Task: estimate the DFT (LDA) result for monoclinic (P21/c) ZrO2 with Ce on 12.5% of the cation sites (clamped to the polar phase's (111) plane at +2% biaxial strain, in its own lowest orientation, one quasi-random Zr28Ce4O64 cell) (remark: not checked against measurements).
Answer: shortest pseudocubic lattice parameter 4.988 Å, b$_{pc}$ (a$_{pc}$ ≤ b$_{pc}$ ≤ c$_{pc}$) 5.108 Å and longest edge of the pseudocubic cell 5.338 Å

Task: estimate the DFT-r2SCAN result for Bi at the Si position in beta-Si$_3$N$_4$.
Answer: Q$_{Bader}$(Bi), q = +1 2.18 e, Q$_{Bader}$(Bi), q = 0 1.62 e, Q$_{Bader}$(Bi), q = -1 1.61 e, Q$_{Bader}$(Bi), q = -2 1.09 e and Q$_{Bader}$(Bi), q = -3 0.60 e

Task: estimate the DFT-r2SCAN result for an O atom (neighbours Ga at 1.84 Å (which has 4 O), Ga at 1.85 Å (3 O), Zn at 1.97 Å (4 O); 2.59 Å from the defect) at an O vacancy (charge +1; the missing O was bonded to 2 Ga and 1 Zn; nearest metals Ga at 1.8 Å, Zn at 2.4 Å, Ga at 3.0 Å, Ga at 3.1 Å and Ga at 3.2 Å) in amorphous Ga-Zn oxide (Ga:Zn = 2:1) (remark: not checked against measurements; a learned potential made the glass; this form is never the stable one in HSE06).
Answer: isotropic component of the ¹⁷O hyperfine tensor -62.2 MHz, oxygen-17 principal hyperfine parameter A of smallest magnitude -49.7 MHz, oxygen-17 principal hyperfine parameter A of intermediate magnitude -50.4 MHz and largest-magnitude principal component of the oxygen-17 hyperfine interaction -86.5 MHz

Task: estimate the PBEsol on r2SCAN+rVV10 geometries result for a vacant O site at the 180° domain wall lying in the (010) plane of the polar o-phase (Pca2₁) of HfO$_2$ (tetragonal order parameter reversed, polar layers unshifted, local Pbca symmetry, defect charge +2, position (0.25, 0.75, 0.25) in the nonpolar reference cell, O site with CN = 3, one defect per 53 Å² of DW) (remark: not checked against measurements; uncorrected for its images' field, which can attract the wall).
Answer: defect–wall interaction energy, with attraction counted as positive -0.002 eV and energy difference between the two domains (absolute value) 0.000 eV

Q: What does transition-state theory on HSE06-D3(BJ)//r2SCAN+rVV10 give for MoCl5 adsorbed on a full inhibitor layer of ethanol (bound by EtOH + OH* → C2H5O* + H2O; 4.7 per nm²) on a-Ta$_2$O$_5$ (4.7 OH/nm²) (1.27 nm² supercell) (remark: not checked against measurements; it binds more strongly between the inhibitors; one patch of a glass that a learned potential made; rates may be too high at low temperature; the slab has a lower form; with estimated vibrations)?
A: The log10 of the rate constant for non-dissociative desorption in s⁻¹ at 250 °C is 11.5 and the log10 of the rate constant for non-dissociative desorption in s⁻¹ at 400 °C is 12.7.

Q: What does r2SCAN on r2SCAN+rVV10 geometries give for an Al atom (bonded to 2 C and Cl, and to Co of the surface) of intact adsorbed AlMe2Cl on Si-terminated bare CoSi$_2$(111) surface (outermost trilayer Si-Co-Si) (surface coverage 0.91 nm⁻²) (remark: at best metastable, as a reacted form is lower)?
A: The ground-state partial charge on Al from Bader analysis is 2.17 e, the net Bader charge of the core-ionized aluminum atom, core-hole charge included is 1.64 e and the gain in QTAIM electron population of the adsorbate due to the core hole (exaggerates the charge transfer) is 1.12.

Task: estimate the r2SCAN ΔSCF result for a Zn atom (with a share of the trapped electrons; neighbours O at 1.94, 2.11 and 2.11 Å; nearest metal Ga at 2.46 Å; 4.82 Å from the defect) at interstitial H (charge -1; as a hydroxyl; nearest metals In at 2.3 Å, In at 2.5 Å, Zn at 2.5 Å, In at 2.6 Å and In at 2.8 Å) in amorphous oxide with a metal composition of In:Ga:Zn = 4:2:3 (remark: not checked against measurements; a learned potential made the glass; metals trap two of the electrons, and in HSE06 such forms are almost never as stable as charge +1; without the cell's charged background, about 0.2 eV higher per unit of positive charge).
Answer: ΔE$_B$(Zn 2p) with respect to the pristine-film Zn average 0.36 eV

Q: What does ωB97M-V//ωB97X-D3(BJ) give for gaseous ZnEt2(OMe2) (name: (dimethyl ether)diethylzinc) (remark: not checked against measurements; more diffuse functions might bind the anion more; the ion is at best metastable)?
A: The vertical detachment energy (VDE) of the anion as a loosely bound fragment complex is 0.20 eV.

Task: estimate the DFT-HSE06 result for a complex of Hf at the Al position and a vacancy on the Al sublattice in wurtzite AlN (P6$_3$mc) (ground-state configuration along the migration path) (remark: a rival form or path lies close; not checked against measurements).
Answer: charge-state -2 relaxation volume, Fermi level pinned to the valence band edge 10.2 Å^3 and relaxation volume for q = -2, E$_F$ at the CBM -3.8 Å^3

Task: estimate the PBE0-D3(BJ)/SMD//B3LYP-D4 with 12 explicit outer waters result for the displacement of H$_2$O from [NiF$_3$(H$_2$O)$_3$]⁻ by F⁻ to form [NiF$_4$(H$_2$O)$_2$]²⁻ in water (remark: the same calculation in ωB97M-V/SMD missed its lab check; the method's mean absolute error on like measurements is 2.2 log units; a species may have a lower form).
Answer: log10 of the association constant at 25 °C -3.1

Q: What does ωB97M-V/SMD//B3LYP-D4 give for the reaction of the SiO$_2$ model cluster Si(OH)$_2$F-OSiH$_3$ with HF$_2$⁻ and NH$_4$⁺ in water that breaks the Si–O bond (associative reaction path, 1 M etchant as a preformed complex, 3 added explicit waters) (remark: this method missed its lab check)?
A: The ΔE$_{el}$(separated reactants → reactant complex) is -54.6 kJ mol⁻¹, the electronic energy of the first transition state (Si–F bond formation with hydrogen transfer) with respect to the isolated reactants is -36.1 kJ mol⁻¹, the electronic energy of the intermediate (IM, adduct) relative to the separated-reactant asymptote is -61.6 kJ mol⁻¹, the electronic energy of TS2 (Si-O bond cleavage and H transfer) relative to the separated reactants is -33.2 kJ mol⁻¹ and the electronic energy ΔE of the product complex referenced to the free reactants is -75.7 kJ mol⁻¹.

Task: estimate the RPBE//rev-vdW-DF2 result for CCHCHCO* → CHCHC* + CO* on Rh(211) (remark: the top lies below the separated reactants or products).
Answer: reaction barrier measured from the adsorbed reactant -0.13 eV

Task: estimate the RPBE on r2SCAN geometries result for Co migration by the vacancy mechanism in TiN (Fm-3m) (on N's site, paired with a vacancy of N) (remark: not checked against measurements; activation energies built on it missed their lab check).
Answer: migration barrier in all three dimensions 2.29 eV and maximum saddle-point energy of the dopant-moving jumps, with the lowest dopant–vacancy pair as zero 0.90 eV

Q: What does HSE06 ΔSCF on r2SCAN+rVV10 geometries give for a C atom (in C2F3O2; bonded to 3 F and C) of the adsorbed product of the step OH* + CF3COOH → O2CCF3* + H2O on hydroxylated α-Al2O3(0001), with 15.3 bridging OH per nm² (coverage 0.73 per nm²) (remark: its lab check passed, but had no case like this; the product may have lower forms)?
A: The C 1s BE (vs. E$_{vac}$ of the adsorbate-free surface, one-point calibration to experiment) is 297.09 eV.

Task: estimate the r2SCAN+rVV10 result for a Hf atom (in Br2Hf; bonded to 2 Br, and to 2 O of the surface) of the adsorbed product of the step O-H* + O-HfBr3* → (O)2HfBr2* + HBr (earlier: HfBr4 binds at O-H and loses Br as HBr) on a-SiO$_2$ (4.1 OH/nm²) (surface coverage 0.69 nm⁻²) (remark: one small patch, and a learned potential made the glass; the surface is metastable, as it has a lower form; the product may have lower forms).
Answer: minimum Hf–Br bond length 2.47 Å, distance from Hf to its farthest bonded Br neighbor 2.49 Å, length of the shortest bond from hafnium to surface oxygen 1.90 Å, distance from Hf to the farthest surface O atom bonded to it 1.92 Å and vertical position with respect to the top non-H surface atom prior to adsorption 0.3 Å

Q: What does RPBE//rev-vdW-DF2 give for the loss of one N(CH$_3$)$_2$ ligand from Al(N(CH$_3$)$_2$)3Br* to form Al(N(CH$_3$)$_2$)2Br* + N(CH$_3$)$_2$* on the Al-terminated Al$_3$Ta(110) facet (remark: the barrier may be too low, as DFT didn't follow the whole path)?
A: The reaction barrier measured from the adsorbed reactant is 0.28 eV.

Q: What does DFT-r2SCAN give for Te at the O position in monoclinic ZrO$_2$ (O site type: 4 × Zr at mean 2.21 Å, spin polarization 1 μB at q = +5 and 0 μB at q = +4, metastable minimum used for q = +4) (remark: it has rearranged away from the named sites; one charge is never the lowest (negative U); an unsure charge correction)?
A: The generalized coordinate change ΔQ, charge states +5/+4 is 2.59 amu^½ Å and the maximum atomic displacement between charge states +5 and +4 is 0.27 Å.

Task: estimate the DD-PBE0 result for hydrogen interstitial defect in amorphous In-Ga-Zn oxide of metal composition In:Ga:Zn = 4:1:1 (mean value over the sites) (remark: a learned potential made the glass; not checked against measurements; only 5 of 28 sites gave a value; in r2SCAN it would probably ionise first at most sites; a larger cell would probably lower r2SCAN's barrier at most sites).
Answer: lowest single-hop barrier from metal-bound H to hydroxyl, charge state -1 1.24 eV

Task: estimate the r2SCAN-D4//ωB97X-D3(BJ) result for gaseous SiMeF (name: fluoro(methyl)silicon) (remark: not checked against measurements).
Answer: vertical ionization energy 8.83 eV, first adiabatic ionization energy 8.53 eV, vertical electron affinity 0.47 eV and anion VDE 0.69 eV

Task: estimate the harmonic transition-state theory on rev-vdW-DF2 result for the reaction Ru(chd)(CO)3* → Ru(cyclo[CH2CHCHCHCHCH])(CO)3* + H* on Ru(10-15) (chd: 1,3-cyclohexadiene) (remark: this method missed its lab check on barriers; the barrier may be far too high, as the path may not begin at the reactant's lowest pose; it probably has a faster way to split).
Answer: log10 of the rate constant of the forward reaction in s⁻¹ at 200 °C 6.8, log10 of the rate constant of the forward reaction in s⁻¹ at 300 °C 8.0, log10 of the rate constant of the forward reaction in s⁻¹ at 400 °C 8.9, lg(k$_{rev}$/s⁻¹) at 300 °C, site-normalised, unit coverages -5.6 and log10 of the reaction probability per gas-surface collision at 300 °C 0.0

Q: What does ωB97X-D3(BJ) give for gaseous RhF3⁺ (doublet, cation of: rhodium trifluoride) (remark: a ground state's spin is unsure)?
A: The Rh partial atomic charge (Hirshfeld) is 1.20 e, the Hirshfeld charge on each F atom is -0.07 e, the net Hirshfeld spin population at the Rh site is 0.93 and the per-atom F Hirshfeld spin population is 0.02.

Task: estimate the r2SCAN-D4/SMD//B3LYP-D4 result for the aq. reaction producing SiF(NH$_2$)(OSiH$_3$)$_2$ + SiH$_3$(OH) from HF + Si(NH$_2$)(OSiH$_3$)$_3$ (1 mol dm⁻³ in pure water, undissociated forms, no explicit solvent) (remark: checked against only a few measurements; the continuum hydrates HF too weakly).
Answer: Gibbs free energy of reaction at 25 °C -36.1 kJ mol⁻¹

Q: What does DD-PBE0 on HSE06 geometries give for a vacancy of C next to a vacancy of Si in 4H-SiC (P63mc) (4H polytype, charge +1, spin 3/2, on the hexagonal site of C and the hexagonal site of Si, about C3v symmetry, nucleus: Si with 4 C at 1.85 to 1.89 Å, 1.85 Å from the atom with the most spin, mean of 3 alike) (remark: a state with opposed spins is lower; not HSE06's ground state; the isotropic part lacks core polarization)?
A: The ²⁹Si isotropic hyperfine coupling constant is 9.64 MHz and the axial spin-dipolar term b of the ²⁹Si A-tensor (A∥ = a$_{iso}$ + 2b) is 0.08 MHz.

Q: What does r2SCAN-D4//ωB97X-D3(BJ) give for the gas-phase ion-pair formation e⁻ + SbHMe2 → SbHMe⁺ + CH3⁻ + e⁻ (remark: not checked against measurements)?
A: The thermochemical threshold E$_{th}$(0 K) is 10.54 eV.

Task: estimate the LC-ωPBE-D3(BJ)/SMD//B3LYP-D4 with no outer waters result for the aqueous conversion of [Ce(HO2)(OH)(H2O)5]⁺ (distorted dodecahedral, doublet, ligand bound by 1 O and 1 OH, protonated at coordinated O) to [Ce(HO2)(OH)(H2O)3]⁺ (trigonal prismatic, doublet, ligand bound by 1 O and 1 OH, protonated at coordinated O) (balanced by liquid water; ligand, in any protonation state: peroxide) (remark: not checked against measurements).
Answer: standard Gibbs free energy change at 25 °C -10.0 kJ mol⁻¹

Task: estimate the HSE06 ΔSCF result for an O atom (bonded to 2 Si at 1.61 to 1.62 Å with an angle of 129°; 4.8 Å from the defect's centre; 6.1 Å into the amorphous SiO2 from the interface) at interstitial H (charge -1; 5.2 Å into the amorphous SiO2 from the interface) in a stack of monoclinic-phase (001) HfO$_2$ on top of a-SiO$_2$ (remark: atoms' shifts narrowly missed their lab check; one small model of the interface; includes this model's interface dipole).
Answer: O 1s core-level shift relative to the mean binding energy inside the defect-free monoclinic HfO$_2$ 1.08 eV

Task: estimate the DFT-r2SCAN result for single missing O atom in a stack of amorphous SiO$_2$ between two Pt(111) electrodes (within the amorphous SiO$_2$ layer, d = 3.8 Å from the electrode's outermost plane, interface 1, 2 Si neighbours, 9.9×10¹³ cm^-2) (remark: one site in one model; includes a wider rearrangement of the stack; not checked against measurements).
Answer: defect formation energy at the electrode Fermi level, referenced to O$_2$ molecules 5.19 eV, energy to transfer this site's O into an inner interstitial site of the electrode (negative if energetically favourable) 5.94 eV and energy change on moving this site's O atom to the closer interface (negative if energetically favorable) 3.50 eV

Task: estimate the HSE06-D3(BJ) on r2SCAN+rVV10 geometries result for a bilayer of WSSe (Se-W-S from the bottom) on MoSSe (S-Mo-Se from the bottom) midway between AbA BaB and AbA CbC stacking (bottom-up stacking notation, uppercase anions, strained into a commensurate 1×1 cell) (remark: not checked against measurements; sensitive to the layer spacing, which this method didn't relax).
Answer: E − E(AbA BaB) 42.75 meV per unit cell

Task: estimate the B2GP-PLYP-D3(BJ)//ωB97X-D3(BJ) result for the gas-phase dissociative electron attachment e⁻ + GaMe2(OiPr) → GaMe(OiPr)⁻ + CH3 (remark: not checked against measurements).
Answer: thermochemical threshold E$_{th}$(0 K) 1.69 eV

Q: What does RPBE//r2SCAN+rVV10 give for the etch reaction NiCl2(s) + 2 NH3(g) → NiCl2(NH3)2(g) of bulk NiCl2 (R-3m) (remark: only r2SCAN+rVV10 has a lab check's verdict; another spin state is close in energy)?
A: The overall reaction energy per atom removed is -0.96 eV.

Task: estimate the r2SCAN ΔSCF on HSE06 geometries result for an N atom (bonded to 3 Al at 1.91 to 1.95 Å and 1 Ga at 1.97 Å; 3.5 Å into the Al0.25Ga0.75N from the interface at the N face (000-1) of Al0.25Ga0.75N) in a stack of Al$_2$O$_3$/Al$_{0.25}$Ga$_{0.75}$N(0001) (remark: atoms' shifts narrowly missed their lab check; one small model of the interface; the glass has partly ordered).
Answer: N 1s chemical shift from the average binding energy in the bulk-like region of the Al$_{0.25}$Ga$_{0.75}$N -0.08 eV

Q: What does transition-state theory on rev-vdW-DF2//r2SCAN+rVV10 give for MoF6 adsorbed on native copper oxide modeled as Cu$_2$O(100) with 5.6 bridging OH nm⁻² (1.43 nm² supercell) (remark: not checked against measurements; a structure isn't fully relaxed; an electron probably moves on adsorption; the adsorbed molecule is an ion)?
A: The Arrhenius activation energy of molecular desorption at 250 °C is 1.03 eV, the log10 of the rate constant for non-dissociative desorption in s⁻¹ at 150 °C is 2.6, the log10 of the rate constant for non-dissociative desorption in s⁻¹ at 250 °C is 4.9, the log10 of the rate constant for non-dissociative desorption in s⁻¹ at 350 °C is 6.5 and the log10 of the rate constant for non-dissociative desorption in s⁻¹ at 450 °C is 7.6.